Calculated properties

- ordered Hf₀.₂Ti₀.₈Te₂ [P3̄m1], As-on-Te substitution (site 5 of 5), 1/30 substitution: HSE06+D3(BJ) (remark: doubtful: it includes the strain energy of another functional's geometry) substitutional energy 0.76 eV
- Ga₄Al₄N₇P [Pm], Si-on-Al substitution (site 1 of 4), 1/8 substitution: MACE-MPA-0 (machine-learned potential) substitutional energy 1.20 eV
- Ca₂Mg₃Ag [P6₃/mmc], Pb-on-Ag substitution, 1/6 substitution: MACE-MPA-0 (machine-learned potential) substitutional energy -0.36 eV
- chromium aluminum carbide MAX phase [P6₃/mmc], Si-on-Cr substitution, 1/16 substitution: PBEsol (remark: doubtful: the cells may be in different spin or electronic states, so their differences needn't come from the stated change) substitutional energy 2.16 eV
- K₂HfNbO₆ [Fm3̄m], Ba-on-K substitution, 1/8 substitution: r²SCAN+SOC (remark: doubtful: it includes the strain energy of another functional's geometry) substitutional energy -4.86 eV
- hexagonal vanadium diboride, Cr-on-vanadium substitution, 1/8 substitution: HSE06 substitutional energy 2.56 eV
- Rb₂PdN₂O₄Cl₂ [Cmce], S-on-O substitution, 1/16 substitution: HSE06 substitutional energy 1.91 eV
- Ba₂SrNBi [P2/m], Sn-on-Bi substitution, 1/6 substitution: r²SCAN+D3(BJ)-ATM (remark: doubtful) substitutional energy 1.27 eV
- Nb₃MoRu [C2/c], W-on-Mo substitution, 1/6 substitution: PET-OMat-S (machine-learned potential) substitutional energy 0.28 eV
- Ag₂CuSbS₄ [I4̄2m], Te-on-S substitution, 1/16 substitution: SevenNet-l3i5 (machine-learned potential) substitutional energy 0.24 eV
- β-silicon nitride [P6₃/m], Cd-on-Si substitution, 1/18 substitution: r2SCAN substitutional energy 8.64 eV
- NbOI₃ (niobium oxide triiodide) [C2], Zr-on-Nb substitution, 1/6 substitution: rVV10 substitutional energy -1.31 eV
- Ge₂Bi₂Te₅ [R3m], Cd-on-Bi substitution (site 2 of 2), 1/8 substitution: optPBE-vdW substitutional energy -0.12 eV
- Ba2Bi2O7 [Imma], Cs substituting for Ba (site 2 of 2), 1 in 8: optB88-vdW (remark: doubtful: it includes the strain energy of another functional's geometry) substitutional energy 4.87 eV
- SnTe (tin(II) telluride) [Pnma], Al-on-Sn substitution, 1/16 substitution: rVV10 substitutional energy 0.61 eV
- Ta3B4 [Immm], Bi substituting for Ta (7-fold site), 1 in 15: r²SCAN+D3(BJ)+SOC (remark: doubtful: it includes the strain energy of another functional's geometry) substitutional energy 8.26 eV
- La₈AsTe₄S₃ [R3̄m], Br-on-S substitution, 1/6 substitution: PBEsol substitutional energy 1.47 eV
- Tl₂TeCl₂Br₄ [C2/m], Cd-on-Tl substitution, 1/8 substitution: HSE06 (remark: doubtful: it includes the strain energy of another functional's geometry) substitutional energy 1.30 eV
- ThCr2Si2-type GdIr₂Si₂, Ga-on-Si substitution, 1/10 substitution: PBEsol (remark: not the ground state) substitutional energy 0.84 eV
- Zr3Au2Al [Fd-3m], Sc substituting for Zr, 1 in 12: r²SCAN+D3(BJ)-ATM substitutional energy -0.45 eV
- RhNiCu₂Al₄ [C2], Pt-on-Ni substitution, 1/4 substitution: OFR2 (remark: doubtful: it includes the strain energy of another functional's geometry) substitutional energy -0.56 eV
- Nb₄GeC₂Sb [P6̄m2], Si-on-Ge substitution, 1/4 substitution: mBEEF (remark: doubtful: it includes the strain energy of another functional's geometry) substitutional energy 0.15 eV
- Ba₃ScHf₂O₉ [P3̄m1], Nb-on-Hf substitution, 1/4 substitution: PET-OMAD-S (machine-learned potential) substitutional energy -0.95 eV
- La₆Ir₂CoAu [R3], Ru-on-Ir substitution (next to 1 Au and 6 La), 1/6 substitution: HSE06 substitutional energy 1.12 eV
- Zn2SiO4 [I-42d], Ru substituting for Zn, 1 in 16: AM05 (remark: doubtful: it includes the strain energy of another functional's geometry) substitutional energy 5.36 eV
- Au9CuIn2 [P4/mmm], Ga substituting for Au (site 4 of 4), 1 in 18: r2SCAN substitutional energy -0.12 eV
- Cs₃FeBr₅ [I4/mcm], Se-on-Br substitution (next to 1 Fe), 1/20 substitution: r2SCAN substitutional energy 1.31 eV
- ordered GaAs₀.₂₅Sb₀.₇₅ [P4̄m2], Pb-on-Ga substitution (next to 2 As and 2 Sb), 1/16 substitution: r²SCAN+rVV10 (remark: doubtful) substitutional energy 1.29 eV
- Sc6ZnTe2 [P-62m], Ti substituting for Sc (12-fold site), 1 in 18: r²SCAN+SOC (remark: doubtful: it includes the strain energy of another functional's geometry) substitutional energy 0.38 eV
- CdHg₂S₃ [C2], Ga-on-Hg substitution, 1/8 substitution: BEEF-vdW substitutional energy -0.11 eV
- Sr₂CaNi₇B₂ [C2/m], Pt-on-Ni substitution (6-fold site), 1/21 substitution: BEEF-vdW (remark: doubtful: it includes the strain energy of another functional's geometry) substitutional energy -1.61 eV
- IrAl2 [P31m], Zn substituting for Al (13-fold site), 1 in 36: PBEsol substitutional energy 0.79 eV